According to hybrid DFT (HSE06), the Zn_i defect in 3C-carborundum (net charge +2 e) has a zinc–carbon distance for the 4 closest carbon neighbors of 1.94 angstrom, a k_stretch(Zn–C) for the 4 nearest C atoms of 11.4 eV/Å², a zinc–silicon distance for the 6 closest silicon neighbors of 2.34 angstrom and a k_stretch(Zn–Si) for the 6 nearest Si atoms of 8.2 eV/Å².